Computed values

At the ωB97M-V//r2SCAN+rVV10 level, the reaction [C4H12NSi]* + Mo(C6H6)2 → [C4H12NSi]Mo(C6H6)* + C6H6 at a full inhibitor layer of bis(dimethylamino)dimethylsilane (bound by SiMe2(NMe2)2 + H* → SiC4H12N* + C2H7N; 2.1 per nm²) on amorphous SiO₂ with 4.1 OH/nm² (1.45 nm² surface unit cell) (remark: not checked against measurements; a structure isn't fully relaxed; from a constrained structure, not a true saddle; one patch of a glass that a learned potential made; the slab has a lower form) shows a transition-state energy (relative to the separated reactants) of 0.96 eV.

At the r2SCAN+rVV10 level, the reaction HfCp(NMe2)3 → C11H22HfN3* + H* (by C-H scission; HfCp(NMe2)3 = (cyclopentadienyl)tris(dimethylamido)hafnium) at a full inhibitor layer of C6H6 (bound by C6H6 → C6H5* + ½ H2; 2.7 per nm²) on bare W(110) (1.48 nm² cell) (remark: not checked against measurements) shows a transition-state energy (relative to the separated reactants) of 0.69 eV, an activation barrier (from the adsorbed state) of 1.60 eV and a shift of the transition-state energy by the inhibitor (inhibited less uninhibited surface, each at its best site) of 3.90 eV.

According to rev-vdW-DF2//r2SCAN+rVV10, the reaction Ru(dmbd)(CO)3 → Ru(dmbd)(CO)2* + CO (Ru(dmbd)(CO)3 = tricarbonyl(2,3-dimethylbutadiene)ruthenium) at a full inhibitor layer of butanal (bound by butanal → C4H8O*; 0.9 per nm²) on amorphous Si₃N₄ film surface with NH₂ and NH site densities of 4.3 and 4.3 nm⁻², respectively (1.16 nm² surface unit cell) (remark: not checked against measurements; from a constrained structure, not a true saddle; its edge-sharing tetrahedra may be unusually reactive; one patch of a glass that a learned potential made; the constraint may raise the top; the slab has a lower form; the true top may be higher) has a transition-state energy (relative to the separated reactants) of 1.31 eV, an activation barrier (from the adsorbed state) of 2.00 eV and a shift of the transition-state energy by the inhibitor (inhibited less uninhibited surface, each at its best site) of 0.27 eV.

At the HSE06-D3(BJ)//r2SCAN+rVV10 level, the reaction O-H* + Hf(NMe2)4 → O-Hf(NMe2)3* + HNMe2 (Hf(NMe2)4 = tetrakis(dimethylamido)hafnium) at a full inhibitor layer of trimethoxy(propyl)silane (bound by Si(nPr)(OMe)3 + H* → SiC5H13O2* + CH4O; 2.0 per nm²), less one molecule per cell, on amorphous WO₃ with an OH density of 4.1 nm⁻², as a model of native W oxide (1.46 nm² surface unit cell) (remark: not checked against measurements; from a constrained structure, not a true saddle; one patch of a glass that a learned potential made) shows a transition-state energy (relative to the separated reactants) of -0.91 eV, an activation barrier (from the adsorbed state) of 0.22 eV and a shift of the transition-state energy by the inhibitor (inhibited less uninhibited surface, each at its best site) of 0.34 eV.

At the r2SCAN+rVV10 level, the reaction Ru(chd)(CO)3 → Ru(chd)(CO)3* (between the inhibitors; Ru(chd)(CO)3 = tricarbonyl(1,3-cyclohexadiene)ruthenium) at a full inhibitor layer of ethanol (bound by EtOH → C2H5O* + ½ H2; 5.7 per nm²), less one molecule per cell, on bare Ru(0001) (1.57 nm² cell) (remark: not checked against measurements; the top may be a constrained point on the way into the layer) shows a transition-state energy (relative to the separated reactants) of 0.18 eV and an activation barrier (from the adsorbed state) of 0.86 eV.

According to rev-vdW-DF2//r2SCAN+rVV10, the reaction O-H* + HfCp(NMe2)3 → O-Hf(C5H5)(NMe2)2* + HNMe2 (HfCp(NMe2)3 = (cyclopentadienyl)tris(dimethylamido)hafnium) at a full inhibitor layer of hexanethiol (bound by HexSH + OH* → C6H13S* + H2O; 4.2 per nm²) on amorphous HfO2 with 6.7 OH per nm² (1.19 nm² cell) (remark: not checked against measurements; from a constrained structure, not a true saddle; one patch of a glass that a learned potential made) has a transition-state energy (relative to the separated reactants) of 4.98 eV, an activation barrier (from the adsorbed state) of 5.62 eV and a shift of the transition-state energy by the inhibitor (inhibited less uninhibited surface, each at its best site) of 6.38 eV.

At the RPBE//r2SCAN+rVV10 level, the reaction Ru(EtCp)(NC4H4) → C11H12NRu* + H* (by C-H scission; Ru(EtCp)(NC4H4) = (ethylcyclopentadienyl)(pyrrolyl)ruthenium) on clean Co(0001) surface (0.84 nm² surface unit cell) (remark: r2SCAN+rVV10 missed its lab check on barriers; a higher saddle may lie on the way; crowded by its periodic images) shows a transition-state energy (relative to the separated reactants) of 1.24 eV.

According to rev-vdW-DF2//r2SCAN+rVV10, the reaction [C2H5O]* + Mo(PhEt)2 → [C2H5O]Mo(PhEt)* + PhEt (Mo(PhEt)2 = bis(ethylbenzene)molybdenum) at a full inhibitor layer of ethanol (bound by EtOH → C2H5O* + ½ H2; 6.7 per nm²), less one molecule per cell, on TiN (100), bare (1.78 nm² surface unit cell) (remark: not checked against measurements; an unconfirmed saddle) has a transition-state energy (relative to the separated reactants) of 1.96 eV and an activation barrier (from the adsorbed state) of 2.69 eV.